First-principles data

crystal & space group & method & result \\
\hline
SrAl2O4 & P63 & r2SCAN meta-GGA & ab-plane effective electron mass 0.44 m0; electron effective mass along c 0.44 m0 \\
LiRu$_{3}$O$_{8}$ & P2$_{1}$/c, No. 14 & HSE06 hybrid DFT & calculated smallest valence-to-conduction band separation at the same k-point 1.56 eV \\